Simulation summary

[r²SCAN on r²SCAN+rVV10 geometries] bare Co(0001) slab, surface Co atom (bonded to 9 Co, and to C of the adsorbate; level with the adsorbate-free surface's top heavy atom; one of 3 alike) beside the adsorbed product of the step AlMe3 → AlMe2* + Me*, adsorption density 1.19 nm⁻² (remark: the product may have lower forms): Bader charge of Co (ground state) = 0.12 e, Bader charge of Co (with the core hole, counting its charge) = -0.01 e, local spin moment of Co (ground state) = 1.82 μB, local spin moment of Co (with the core hole) = 0.48 μB